Computed values

Q: What does r²SCAN give for interstitial H (H_i) in ThCr2Si2-type Ir2Si2Y?
A: The interstitial hydrogen binding energy is -0.64 eV, the effective volume of one added hydrogen atom is 1.9 Å3 and the change in total magnetization of the cell upon insertion of one H atom is 0.00 μ_B.

Q: What does r²SCAN give for interstitial H (H_i) in Al20Mg2Sc (Amm2)?
A: The interstitial hydrogen binding energy is -0.22 eV, the effective volume of one added hydrogen atom is 1.5 Å3 and the change in total magnetization of the cell upon insertion of one H atom is 0.00 μ_B.

Q: What does r²SCAN give for interstitial H (H_i) in CaMg4Pr (P4/nmm) (remark: 4f moments left out)?
A: The interstitial hydrogen binding energy is 0.64 eV, the effective volume of one added hydrogen atom is -4.9 Å3 and the change in total magnetization of the cell upon insertion of one H atom is 0.00 μ_B.

Q: What does r²SCAN give for interstitial H (H_i) in AlB3CaO7 (Cmme)?
A: The interstitial hydrogen binding energy is -2.69 eV, the effective volume of one added hydrogen atom is 1.6 Å3 and the change in total magnetization of the cell upon insertion of one H atom is 1 μ_B.

Q: What does r²SCAN give for interstitial H (H_i) in Al2NpPd5 (I4/mmm)?
A: The interstitial hydrogen binding energy is -0.26 eV, the effective volume of one added hydrogen atom is 4.7 Å3 and the change in total magnetization of the cell upon insertion of one H atom is 0.00 μ_B.

Q: What does r²SCAN give for interstitial H (H_i) in InNi2Tb2 (Cmmm) (remark: 4f moments left out)?
A: The interstitial hydrogen binding energy is 0.43 eV, the effective volume of one added hydrogen atom is 3.5 Å3 and the change in total magnetization of the cell upon insertion of one H atom is 0.00 μ_B.

Task: estimate the r²SCAN result for interstitial H (H_i) in Lu2Ni2Sc (R-3).
Answer: interstitial hydrogen binding energy 0.94 eV, effective volume of one added hydrogen atom -1.9 Å3 and change in total magnetization of the cell upon insertion of one H atom 0.00 μ_B

Task: estimate the r²SCAN result for interstitial H in ZrNiCuSi2 (P4/nmm).
Answer: interstitial hydrogen binding energy -0.73 eV, effective volume of one added hydrogen atom 2.2 Å3 and change in total magnetization of the cell upon insertion of one H atom 0.00 μ_B

Task: estimate the r²SCAN result for interstitial H in Tc2Al2GeSi (Pc).
Answer: interstitial hydrogen binding energy -1.44 eV, effective volume of one added hydrogen atom 4.1 Å3 and change in total magnetization of the cell upon insertion of one H atom 0.00 μ_B

Task: estimate the r²SCAN result for interstitial H (H_i) in Mg13Nd3Sc4 (P4mm) (remark: 4f moments left out).
Answer: interstitial hydrogen binding energy 1.15 eV, effective volume of one added hydrogen atom 0.6 Å3 and change in total magnetization of the cell upon insertion of one H atom -0.35 μ_B

Q: What does r²SCAN give for interstitial H (H_i) in Al7Cu16Sc6 (Fm-3m)?
A: The interstitial hydrogen binding energy is 1.11 eV, the effective volume of one added hydrogen atom is -3.2 Å3 and the change in total magnetization of the cell upon insertion of one H atom is -1.12 μ_B.

Task: estimate the r²SCAN result for interstitial H (H_i) in CdPdSm (P-62m) (remark: 4f moments left out).
Answer: interstitial hydrogen binding energy 0.37 eV, effective volume of one added hydrogen atom 3.8 Å3 and change in total magnetization of the cell upon insertion of one H atom 0.00 μ_B

Q: What does r²SCAN give for interstitial H (H_i) in CLaMo2Si2 (P4/mmm)?
A: The interstitial hydrogen binding energy is -0.34 eV, the effective volume of one added hydrogen atom is 1.6 Å3 and the change in total magnetization of the cell upon insertion of one H atom is 0.00 μ_B.

Task: estimate the r²SCAN result for interstitial H (H_i) in Al2Si2Y (P-3m1).
Answer: interstitial hydrogen binding energy -0.43 eV, effective volume of one added hydrogen atom 3.4 Å3 and change in total magnetization of the cell upon insertion of one H atom 0.00 μ_B

Q: What does r²SCAN give for interstitial H (H_i) in MgAgAs-type ErNiSb (remark: 4f moments left out)?
A: The interstitial hydrogen binding energy is -0.90 eV and the change in total magnetization of the cell upon insertion of one H atom is 0.00 μ_B.

Task: estimate the r²SCAN result for interstitial H in EuCu4As2 (R-3m).
Answer: interstitial hydrogen binding energy -0.35 eV, effective volume of one added hydrogen atom 3.6 Å3 and change in total magnetization of the cell upon insertion of one H atom -0.23 μ_B

Task: estimate the r²SCAN result for interstitial H (H_i) in Pd2TlY5 (I4/mcm).
Answer: interstitial hydrogen binding energy 1.23 eV, effective volume of one added hydrogen atom -0.6 Å3 and change in total magnetization of the cell upon insertion of one H atom -0.70 μ_B

Q: What does r²SCAN give for interstitial H (H_i) in InNi2Y3 (Amm2)?
A: The interstitial hydrogen binding energy is 0.99 eV, the effective volume of one added hydrogen atom is 1.2 Å3 and the change in total magnetization of the cell upon insertion of one H atom is 0.00 μ_B.

Task: estimate the r²SCAN result for interstitial H in ScCu2 (I4/mmm).
Answer: interstitial hydrogen binding energy 0.38 eV, effective volume of one added hydrogen atom 2.1 Å3 and change in total magnetization of the cell upon insertion of one H atom 0.00 μ_B

Q: What does r²SCAN give for interstitial H (H_i) in CoPaSi3 (I4mm)?
A: The interstitial hydrogen binding energy is -0.48 eV and the effective volume of one added hydrogen atom is 2.5 Å3.

Q: What does r²SCAN give for interstitial H in Pd3Pb (Pm-3m)?
A: The interstitial hydrogen binding energy is 0.07 eV, the effective volume of one added hydrogen atom is 2.0 Å3 and the change in total magnetization of the cell upon insertion of one H atom is 0.00 μ_B.

Q: What does r²SCAN give for interstitial H (H_i) in CoDyGa5 (P4/mmm) (remark: 4f moments left out)?
A: The interstitial hydrogen binding energy is -0.63 eV, the effective volume of one added hydrogen atom is 4.8 Å3 and the change in total magnetization of the cell upon insertion of one H atom is 0.00 μ_B.

Task: estimate the r²SCAN result for interstitial H (H_i) in Al6Mo (Cmcm).
Answer: interstitial hydrogen binding energy 0.11 eV, effective volume of one added hydrogen atom 0.8 Å3 and change in total magnetization of the cell upon insertion of one H atom 0.00 μ_B

Q: What does r²SCAN give for interstitial H (H_i) in Al3Co2Ni (Cmcm)?
A: The interstitial hydrogen binding energy is -0.61 eV, the effective volume of one added hydrogen atom is 3.6 Å3 and the change in total magnetization of the cell upon insertion of one H atom is 0.66 μ_B.

Task: estimate the r²SCAN result for interstitial H in Tb2ThNi2 (C2/m) (remark: 4f moments left out).
Answer: interstitial hydrogen binding energy 1.06 eV, effective volume of one added hydrogen atom 2.0 Å3 and change in total magnetization of the cell upon insertion of one H atom -0.82 μ_B

Task: estimate the GGA-PBEsol result for interstitial H (H_i) in LuPt2Si2 (C2/m).
Answer: interstitial hydrogen binding energy -0.43 eV, effective volume of one added hydrogen atom 2.0 Å3 and change in total magnetization of the cell upon insertion of one H atom 0.00 μ_B

Task: estimate the r²SCAN result for interstitial H (H_i) in CaO3Si (I4/mcm).
Answer: interstitial hydrogen binding energy -3.44 eV, effective volume of one added hydrogen atom 29.9 Å3 and change in total magnetization of the cell upon insertion of one H atom 1 μ_B

Q: What does r²SCAN give for interstitial H (H_i) in NiSiY (P4/nmm)?
A: The interstitial hydrogen binding energy is 0.67 eV, the effective volume of one added hydrogen atom is 1.6 Å3 and the change in total magnetization of the cell upon insertion of one H atom is 1.23 μ_B.